DFT results

Fm-3m NaCl(100) on C2/m AlNbO4(001) by r2SCAN+rVV10 => work of interfacial separation 0.314 J/m², shortest nearest-neighbor distance across the interface 2.81 Å, interface dipole barrier -0.177 eV
TiO2 (101) [P42/mnm] with a monoclinic MoO2 (010) overlayer, coincidence cell 2 by r2SCAN+rVV10 (remark: this method failed a lab check: work of separation) => work of interfacial separation 2.51 J/m²
Co2FeAl (110) with a ScAl3 (110) overlayer by r2SCAN+rVV10 => work of interfacial separation 3.77 J/m², shortest nearest-neighbor distance across the interface 2.36 Å, contact potential difference -0.749 eV
Y3TaO7 (010) with a MgSe (100) overlayer by r2SCAN+rVV10 => work of interfacial separation 0.790 J/m², shortest nearest-neighbor distance across the interface 1.88 Å, interface dipole barrier -0.250 eV
Ca2SnO4 (010) with a hexagonal MoS2 (0001) overlayer by r2SCAN+rVV10 => work of interfacial separation 0.571 J/m², shortest nearest-neighbor distance across the interface 3.11 Å, interface dipole barrier 0.798 eV
Ba3W2O9 (11-20) with a LiTaO3 (11-20) overlayer by r2SCAN+rVV10 => work of interfacial separation 0.755 J/m², shortest nearest-neighbor distance across the interface 1.97 Å, interface dipole barrier 2.14 eV
InGaAs2 (001) [zincblende (100)] with a MgO (100) overlayer by r2SCAN+rVV10 => work of interfacial separation 0.673 J/m², shortest nearest-neighbor distance across the interface 2.02 Å, interface dipole barrier -1.85 eV
Ti3InN (100) with a PtCoO2 (01-12) overlayer by r2SCAN+rVV10 => work of interfacial separation 3.62 J/m², shortest nearest-neighbor distance across the interface 2.10 Å, contact potential difference 1.49 eV
Pnma PtSi(011) on C2/m NbSb2(20-1) by r2SCAN+rVV10 => work of interfacial separation 1.63 J/m², shortest nearest-neighbor distance across the interface 2.53 Å, contact potential difference 0.202 eV
Ti2AlC (0001) with a Mo (110) overlayer by r2SCAN+rVV10 => work of interfacial separation 5.02 J/m², shortest nearest-neighbor distance across the interface 2.59 Å, contact potential difference -0.00917 eV
MgTiO3 (10-14) with an YAlO3 (001) overlayer, coincidence cell 2 by r2SCAN+rVV10 => work of interfacial separation 2.41 J/m², shortest nearest-neighbor distance across the interface 1.91 Å, interface dipole barrier -0.265 eV
Fm-3m CaSe(100) on I4/mmm Ba3In2O6(001) by r2SCAN+rVV10 => work of interfacial separation 1.28 J/m², shortest nearest-neighbor distance across the interface 2.39 Å, interface dipole barrier 1.90 eV
Fm-3m Ag(111) on P63mc ZnO(11-20) by r2SCAN+rVV10 (remark: this method failed a lab check: work of separation) => work of interfacial separation 1.10 J/m²
MoO3 (100) with an InAs (100) overlayer by r2SCAN+rVV10 => work of interfacial separation 0.323 J/m², shortest nearest-neighbor distance across the interface 2.39 Å, interface dipole barrier -1.85 eV
ZnO (10-10) with a ScAs (100) overlayer, coincidence cell 2 by r2SCAN+rVV10 (remark: this method failed a lab check: work of separation) => work of interfacial separation 1.23 J/m²
CaBr2 (010) with a NaF (100) overlayer by r2SCAN+rVV10 => work of interfacial separation 0.233 J/m², shortest nearest-neighbor distance across the interface 2.27 Å, interface dipole barrier -2.76 eV
KInTe2 (100) with an AuSn (0001) overlayer by r2SCAN+rVV10 (remark: this method failed a lab check: work of separation) => work of interfacial separation 0.484 J/m²
CaAgP (10-10) with a TiN (100) overlayer by r2SCAN+rVV10 (remark: this method failed a lab check: work of separation) => work of interfacial separation 1.09 J/m²
AlGaN2 (010) [wurtzite (10-10)] with a Zr (10-10) overlayer by r2SCAN+rVV10 (remark: this method failed a lab check: work of separation) => work of interfacial separation 4.01 J/m²
Fm-3m LiF(100) on Cmme Pb2OClF(010) by r2SCAN+rVV10 => work of interfacial separation 0.197 J/m², shortest nearest-neighbor distance across the interface 2.51 Å, interface dipole barrier -0.544 eV
AgTaF6 (102) with a hexagonal BN (0001) overlayer by r2SCAN+rVV10 => work of interfacial separation 0.216 J/m², shortest nearest-neighbor distance across the interface 2.78 Å, interface dipole barrier -0.122 eV
Bi2Te3 (0001) with a SrCl2 (111) overlayer by r2SCAN+rVV10 => work of interfacial separation 0.172 J/m², shortest nearest-neighbor distance across the interface 3.51 Å, interface dipole barrier 0.103 eV
F-43m ZnTe(100) on Fm-3m PbSe(100), fit 2 by r2SCAN+rVV10 => work of interfacial separation 0.597 J/m², shortest nearest-neighbor distance across the interface 2.48 Å, interface dipole barrier 0.683 eV
Ca3SnO (110) with a Li2Se (110) overlayer by r2SCAN+rVV10 => work of interfacial separation 0.659 J/m², shortest nearest-neighbor distance across the interface 2.01 Å, interface dipole barrier 0.350 eV